Relaxed structures from a DFT study of Re on Ga's site in GaN (P63mc)

They can include metastable forms, forms that only their symmetry keeps from distorting, and reference structures, such as a clean host or a free molecule. Many lattices were held, and may come from another functional. Learned potentials proposed many of the starting structures, and made any amorphous part.

A supercell with the defect (77 Ga, 78 N and 1 Re atoms), relaxed in r2SCAN:
156
Lattice="11.1438 -2.7574 5.1846 -1.592 -8.2721 10.3692 6.3679 -5.5148 -10.3692" pbc="T T T"
N 7.961 -6.435 -8.418
Ga 6.375 -7.363 -7.777
N 6.369 -7.355 -5.824
N 9.55 -7.354 -5.823
N 12.721 -7.361 -5.835
N 4.779 -4.601 -5.817
Ga 6.369 -9.193 -5.184
Ga 4.777 -6.437 -5.18
Ga 7.959 -6.434 -5.185
Ga 11.142 -6.434 -5.183
N 14.327 -6.544 -3.26
N 6.37 -9.191 -3.233
N 9.551 -9.193 -3.231
N 12.725 -9.211 -3.232
N 15.928 -9.213 -3.234
N 4.778 -6.434 -3.231
N 7.957 -6.434 -3.231
N 11.142 -6.432 -3.228
N 3.181 -3.676 -3.24
N 6.361 -3.675 -3.23
Ga 4.782 -10.114 -2.597
Ga 7.959 -10.112 -2.593
Ga 11.135 -10.121 -2.588
Ga 14.326 -10.113 -2.59
Ga 6.367 -7.354 -2.593
Ga 9.547 -7.355 -2.592
Ga 12.713 -7.387 -2.576
Ga 15.939 -7.388 -2.577
Ga 4.769 -4.592 -2.598
Ga 7.945 -4.596 -2.59
N 6.37 -12.869 -0.64
N 4.793 -10.117 -0.649
N 7.965 -10.111 -0.641
N 11.145 -10.114 -0.634
N 14.328 -10.112 -0.635
N 6.369 -7.353 -0.639
N 9.551 -7.352 -0.639
N 12.73 -7.357 -0.633
N 3.187 -7.336 -0.649
N 4.776 -4.59 -0.643
N 7.958 -4.595 -0.639
N 11.136 -4.596 -0.632
N 3.184 -1.839 -0.644
Ga 4.778 -11.95 0.001
Ga 11.145 -11.952 0.008
Ga 7.96 -11.949 -0.004
Ga 14.325 -11.949 0.009
Ga 3.223 -9.17 -0.018
Ga 6.377 -9.192 0
Ga 9.554 -9.19 0
Ga 12.737 -9.192 0.003
Ga 4.78 -6.425 -0.003
Ga 7.959 -6.433 0.001
Ga 11.142 -6.434 0.004
Ga 14.326 -6.421 -0.02
Ga 3.184 -3.675 -0.003
Ga 6.367 -3.675 -0.003
Ga 9.548 -3.675 0.003
Ga 1.594 -0.92 -0.003
N 9.549 -14.707 1.948
N 3.283 -9.137 1.926
N 4.791 -6.416 1.95
N 6.372 -3.673 1.949
N 11.147 -11.951 1.968
N 14.324 -11.95 1.968
N 4.774 -11.949 1.956
N 7.959 -11.947 1.95
N 6.392 -9.188 1.951
N 9.557 -9.188 1.951
N 12.738 -9.19 1.952
N 1.593 -6.439 1.957
N 7.963 -6.431 1.953
N 11.144 -6.434 1.955
N 3.184 -3.676 1.952
N 9.551 -3.678 1.954
Ga 6.369 -12.87 2.592
Ga 9.546 -12.871 2.586
Ga 12.735 -12.866 2.619
Ga 4.818 -10.111 2.61
Ga 7.974 -10.11 2.594
Ga 11.147 -10.103 2.588
Ga 14.329 -10.103 2.588
Ga 12.738 -7.351 2.59
Ga 3.206 -7.319 2.609
Ga 6.373 -7.35 2.592
Ga 9.553 -7.349 2.593
Ga 1.594 -4.597 2.593
Ga 4.78 -4.585 2.592
Ga 7.96 -4.594 2.592
Ga 11.147 -4.594 2.588
Ga 3.184 -1.838 2.592
Ga 6.363 -1.839 2.585
N 14.342 -15.635 4.535
N 6.363 -12.869 4.544
N 9.535 -12.874 4.534
N 1.592 -10.11 4.506
N 7.962 -10.109 4.548
N 11.142 -10.092 4.536
N 6.369 -7.352 4.546
N 12.738 -7.353 4.545
N 9.55 -7.347 4.546
N 1.592 -4.597 4.546
N 4.773 -4.598 4.545
N 7.959 -4.593 4.546
N 11.148 -4.599 4.543
N 12.736 -12.867 4.61
N 4.784 -10.111 4.554
N 3.186 -7.348 4.553
Ga 12.736 -14.75 5.164
Ga 4.774 -11.949 5.189
Ga 7.951 -11.949 5.184
Ga 11.105 -11.927 5.166
Ga 3.172 -9.199 5.167
Ga 6.371 -9.188 5.191
Ga 9.549 -9.183 5.186
Ga 12.737 -9.19 5.187
Ga 1.591 -6.435 5.19
Ga 4.777 -6.435 5.19
Ga 7.958 -6.431 5.186
Ga 11.147 -6.436 5.183
Ga 3.183 -3.678 5.184
Ga 6.363 -3.682 5.185
Ga 9.557 -3.683 5.182
N 7.935 -11.944 7.136
N 11.045 -11.893 7.109
N 3.182 -9.193 7.132
N 6.365 -9.188 7.142
N 9.536 -9.173 7.138
N 1.592 -6.434 7.141
N 4.773 -6.44 7.142
N 7.953 -6.431 7.139
N 11.146 -6.441 7.138
Re 12.735 -12.866 7.576
Ga 9.509 -12.867 7.794
Ga 1.59 -10.111 7.769
Ga 4.771 -10.108 7.775
Ga 7.953 -10.107 7.779
Ga 11.122 -10.075 7.794
Ga 0 -7.357 7.773
Ga 3.182 -7.359 7.776
Ga 6.366 -7.352 7.783
Ga 9.545 -7.341 7.78
N 4.778 -10.107 9.731
N 7.957 -10.108 9.734
N 11.141 -10.104 9.737
N 3.186 -7.353 9.732
N 6.368 -7.352 9.737
N 9.549 -7.35 9.735
Ga 11.154 -11.956 10.35
Ga 3.182 -9.193 10.366
Ga 6.366 -9.188 10.376
Ga 9.549 -9.19 10.372
N 11.143 -11.949 12.314
N 6.369 -9.185 12.336
N 9.553 -9.192 12.32
Ga 7.965 -10.114 12.957
